First-principles data

Al1 N1 (space group #186), periodically ordered alloy containing 1 Sc_Al per 2 Al lattice sites, WZ, AlScN2 cell, P3m1, net charge 0, full Sc (0001) planes, pure shear on the (10-10)[-12-10] slip system, other σij relaxed by r²SCAN => normal strain εn across the shear plane at γ = 17.5% 3.5 %, normal strain εn across the shear plane at γ = 19.2% 4.1 %, normal strain εn across the shear plane at γ = 21% 5.0 %